Within r2SCAN meta-GGA, TaWCo4 (Cmmm) (on the lattice of TaWMo4) is found to have a density of states within about 0.2 eV of the Fermi level of 0.725 states/eV per atom, a spin polarisation near the Fermi level of 2.33 % and a largest spin moment on one atom of 1.912 μB.